Computed values

crystal  space group  case  functional  remark  result  observed
zircon lutetium orthovanadate  -  substitutional lanthanum on the lutetium site (La_Lu), 1 in 6  HSE06  -  calculated largest Eg near the Fermi energy 4.578 eV; calculated gap between the highest occupied and lowest unoccupied levels 4.578 eV  undoped LuVO4 (I41/amd): band gap 3.8 eV (single crystal)
triclinic Pb4SSe3  #2  substitutional tellurium on the sulfur site (Te_S), 1 in 4  r2SCAN  -  energy of substitution 0.5 eV  -
orthorhombic CaZnAl  #44  -  SevenNet-l3i5 (machine-learned potential)  -  compression modulus 43 GPa  -
tetragonal MoNi2Si2  #127  neutral nickel antisite on the molybdenum site (Ni_Mo), 30-atom cell, from the pure elements  r2SCAN  -  formation energy E_f 0.6 eV  -
monoclinic Pd2NiAu3Sn6  #12  -  LDA  -  density of states N(E) averaged over approximately EF ± 0.4 eV 0.407 states/eV per atom  -
Sc4AsSe4  I4/m  (110) surface, 18.0 Å film  vdW-DF-cx  -  electron work function 3.7 eV  -
tetragonal Nb4WSi3(101) surface  #140  9.0 Å film  r2SCAN  -  average nearest-neighbor distance ⟨dNN⟩ 2.580 angstrom; z_max − z_min of the slab's atomic positions 7.654 angstrom; shortest interatomic distance d_min 2.524 angstrom  -
tetragonal HfNi8(110) surface  #139  10.7 Å film  HISS  -  calculated E_gap 0.0 eV  -
hexagonal Mg14CrGa  #187  neutral magnesium vacancy (V_Mg) (next to 2 Ga and 10 Mg), 32-atom cell  r²SCAN+rVV10  doubtful  total magnetic moment per cell 8.172 μ_B  -
tetragonal SmPt2Ge2  #129  -  PBEsol  -  total magnetic moment per atom 1.1 μ_B/atom  -
hexagonal Rh2Zn4GeSi(11-20) surface  #187  10.2 Å film  PET-OMat-S (machine-learned potential)  doubtful: the cells may differ in a second way, such as a distortion that only some of them made, so their differences needn't come from the stated change  surface energy 1.1 J m⁻²  -
Ir3Sn4  R-3m  (10-11) surface, 10.7 Å film  rev-vdW-DF2  doubtful: it includes the strain energy of another functional's geometry  surface energy 1.1 J m⁻²  -
tetragonal MnPtNi2  #119  substitutional copper on the manganese site (Cu_Mn), 1 in 8  PBEsol  -  a-axis lattice constant 3.623 angstrom; cell length c 7.296 angstrom; ⟨dNN⟩ (dopant site, 12-fold coordination) 2.572 angstrom; change in cell volume per atom -0.146 %  -
NbCoNiAl  F-43m  neutral Al-on-Ni antisite, 32-atom cell, from the pure elements  PET-OMat-S (machine-learned potential)  -  formation energy E_f 0.4 eV  -
monoclinic LaAuO3  #11  substitutional cobalt on the gold site (Co_Au), 1 in 6  CAM-B3LYP  -  calculated largest Eg near the Fermi energy 6.430 eV; calculated gap between the highest occupied and lowest unoccupied levels 6.430 eV; total magnetic moment per cell 2 μ_B; max. atomic spin moment ms 1.813 μ_B  -
tetragonal calcium tellurate (CaTeO4)  #88  neutral oxygen vacancy (V_O), 24-atom cell  r2SCAN  -  mean radial displacement of the defect's first coordination shell (positive outward) -0.205 angstrom; maximum change in position of a host atom 0.279 angstrom  -
Ag4Hg2Sn2SeS3Te4  Cm  -  HSE06  -  calculated E_gap 0.3 eV  -
GeTiTe3  -  neutral titanium vacancy (V_Ti) in a sheet, 30-atom cell, from the pure elements  HSE06  doubtful: it includes the strain energy of another functional's geometry  formation energy E_f 1.3 eV  -
rhombohedral CuInHf2O6  #146  neutral copper vacancy (V_Cu), 70-atom cell  r²SCAN+D3(BJ)  -  total magnetic moment per cell 1 μ_B; max. atomic spin moment ms 0.156 μ_B  -
orthorhombic SrCa2Zn2(100) surface  #65  4.4 Å film  PBEsol+D3(BJ)  doubtful: it includes the strain energy of another functional's geometry  surface energy 0.8 J m⁻²  -
tetragonal Ag12Zn3Ga  #123  -  r²SCAN+SOC  -  density of states N(E) averaged over approximately EF ± 0.4 eV 0.276 states/eV per atom  -
chalcopyrite silver indium diselenide  -  substitutional tantalum on the silver site (Ta_Ag), 1 in 8  SCAN+rVV10  doubtful: the moment doesn't fit the electron count, so bands are partly filled on this k-mesh  calculated largest Eg near the Fermi energy 0.232 eV; calculated gap between the highest occupied and lowest unoccupied levels 0.000 eV  undoped AgInSe2 (chalcopyrite, I-42d): band gap 1.24 eV (direct)
Sn3GeO8  Immm  (001) surface, 10.0 Å film  LDA  -  E_vac − E_VBM 7.4 eV  -
Sc2ZrIn  -  (100)-oriented film, about 13 Å thick ({110} on the underlying tetragonal axes)  HISS  -  electron work function 3.6 eV  -